* PdTe2 (#62): r2SCAN+rVV10 N(EF) 0.42 per eV per atom
* La2RhPdP2O2 (#115): r²SCAN N(EF) 0.36 per eV per atom
* AgZn8 (#139): r²SCAN N(EF) 0.30 per eV per atom
* YFeNi2 (#194): r²SCAN N(EF) 0.57 per eV per atom
* Mn3CrSe6 (#148): r²SCAN N(EF) 0.36 per eV per atom
* LaIr3Si2 (#74): r²SCAN N(EF) 0.21 per eV per atom
* HfZr3C2 (#164): r²SCAN N(EF) 0.55 per eV per atom
* CaNiCuAl (#160): r²SCAN N(EF) 0.52 per eV per atom